First-principles data

- Ge, interstitial Cr atom, charge state +1, 5 unpaired electrons: DFT (PBEsol) Cr–Ge interatomic distance (4 closest Ge neighbours) 2.58 Å, d(Cr–Ge) for the 5th–10th nearest Ge atoms 2.87 Å